Simulation summary

| Crystal | Space group | Functional | Calculated energy gap [eV] |
|---|---|---|---|
| WNiPt2 | Pmmm, orthorhombic | r²SCAN | 0.00 |
| Sr2RhO3 | Immm, orthorhombic | r²SCAN | 0.21 |
| K2Hg2F7 | Cmmm | r²SCAN | 0.00 |
| Zr2O | P312, trigonal | HSE06 | 0.00 |
| Fr2Li2SiO4 | P-1, triclinic | HSE06 | 4.67 |
| RbCuNpS3 | Cmcm | HSE06 | 2.00 |
| santite (KB5O6(OH)4·2H2O) | - | HSE06 | 7.57 |
| Li3PuSe3 | R-3, rhombohedral | HSE06 | 2.59 |